Computed values

N loss from CH₂N* to give CH₂* and N* on the Si-terminated (210) facet of TiSi (axis convention b < c < a)
functional: RPBE//rev-vdW-DF2
Ea from the adsorbed reactant: 1.59 eV

YAG (Y3Al5O12) (space group Ia-3d), C on Al's site, on the 24d site with 4 O neighbours at a mean 1.77 Å
functional: DFT (r2SCAN)
closest carbon–oxygen distance, charge state -1: 1.33 angstrom
off-centre displacement of the C atom at charge -1: 1.26 angstrom

SiMe2(NMe2)2 adsorbed on fluorinated monoclinic HfO2(001), with 7.6 bridging F per nm², non-dissociative adsorption, θ = 0.95 nm⁻²
functional: HSE06-D3//r²SCAN+rVV10
remark: not checked against measurements; one of several forms of this termination; the surface is metastable, as it has a lower form
E_ads (negative for stable adsorption): -1.35 eV

Mg-Ti co-doped wurtzite GaN with 25% Mg and 25% Ti on the cation sites, zero stress, single Ga₂₄Mg₁₂Ti₁₂N₄₈ SQS, monodomain state
functional: r²SCAN+rVV10
remark: not checked against measurements
elastic constant C11: 282 GPa
elastic constant C12: 131 GPa
elastic constant C13: 115 GPa
elastic constant C33: 247 GPa
elastic constant C44: 78 GPa

gas-phase reaction As(OtBu)3 + NH3 → As(NH2)(OtBu)2 + tBuOH
functional: CCSD(T)//PBE0-D3(BJ)
remark: not checked against measurements
reaction enthalpy at 298 K: 28.1 kJ mol⁻¹

CHCHC* dissociation into C₂H₂* and C* on Pt(111)
functional: r²SCAN+rVV10//rev-vdW-DF2
remark: not checked against measurements
reaction energy with each species adsorbed separately: -0.22 eV

AsGa, interstitial Si atom (Siᵢ)
functional: DFT (r2SCAN)
remark: the guest may have taken a host atom's site
closest silicon–arsenic distance, charge state 0: 2.35 angstrom

hydrogenated amorphous silicon carbide (SiC:H) with 42% H (modelled as Si40C44H60), reaction Si-Si + HF → Si-F + H-Si of one molecule with one Si-Si bond, at one 2.48 Å bond picked as typical, with the attacked Si bonded to 3 C and 1 Si, and the leaving Si to 3 C and 1 Si at angles of 99°, 107° and 110° to the bond
functional: r²SCAN on r²SCAN+rVV10 geometries
remark: barely checked against measurements; the glass is a bond-switching model; other bonds change too; probably about 0.2 eV too low, to judge by coupled cluster on molecules; the highest of 2 saddles
E(TS) − E(free molecule) − E(empty glass): 1.92 eV
ΔE‡ relative to the molecule's lowest minimum beside the bond: 2.19 eV

gas-phase dissociative ionization e⁻ + Ga(CH2SiMe3)Cl2 → GaCl2⁺ + CH2SiMe3 + 2 e⁻
functional: r²SCAN-D4//ωB97X-D3(BJ)
remark: not checked against measurements
thermochemical threshold Eth(0 K): 11.33 eV

the reaction cyclo[C(C(CH2)(CH3))CHCHC(CH3)CHCH]* + O* → cyclo[C(C(CH)(CH3))CHCHC(CH3)CHCH]* + OH* on Ru(10-11)
functional: optB88-vdW//rev-vdW-DF2
remark: the same calculation in rev-vdW-DF2 missed its lab check
E_act vs. separately adsorbed reactants: 1.42 eV

the aqueous cleavage of the Si-N bond of Si(OH)3-NHSiH3 (a cluster model of silicon nitride) by water (helped by ethylenediamine), 3 further explicit waters, etchant at 1 mol/L, associative path
functional: r²SCAN-D4/SMD//B3LYP-D4
remark: this method missed its lab check
G(product complex) − G(separated reactants) at 25 °C: -23.4 kJ mol⁻¹

amorphous In-Ga-Zn-O (In:Ga:Zn = 1:3:6), O atom (bonded to 2 In and 2 Zn; 2.91 Å from the defect) at interstitial H (charge -1; as H on metal; nearest metals Zn at 1.7 Å, In at 1.9 Å, Zn at 2.8 Å, Zn at 2.9 Å and Zn at 3.2 Å)
functional: HSE06 on r²SCAN geometries
remark: such values missed their lab check; a learned potential made the glass; usually not the lowest form at this charge
electric quadrupole coupling constant C_Q of the O-17 nucleus: 2.44 MHz

wurtzite AlN with Ca on 25% of the cation sites and Ge on 25% of the cation sites, stress-free, one quasi-random Al24Ca12Ge12N48 cell
functional: DFT-PBEsol
longitudinal acoustic velocity along c (open circuit): 8.13 km s⁻¹

amorphous In-Zn-O with In:Zn = 1:1, O atom (bonded to 2 In and 2 Zn at 1.94 to 2.36 Å), pristine, quenched model 4
functional: HSE06 on r²SCAN geometries
remark: such values missed their lab check; a learned potential made the glass
electric quadrupole coupling constant C_Q of the O-17 nucleus: -1.80 MHz

electron-induced dipolar dissociation of gaseous CH₂FCH₂F into F⁻ and rearranged CH₂FCH₂⁺, parent molecule: 1,2-difluoroethane
functional: PBE0-D3(BJ)//ωB97X-D3(BJ)
remark: not checked against measurements
thermochemical threshold Eth(0 K): 9.15 eV

B-Nb2O5 (space group C2/c), Sn on Nb's site
functional: r²SCAN with HSE06 band edges + a polaron self-interaction correction
remark: a charge may not be stable; the host's gap is unsure; the carriers probably lie mostly on the host's atoms; this method missed its lab check
acceptor ionization energy (−1/0): 1.00 eV
Ec − ε(−1/0): 3.06 eV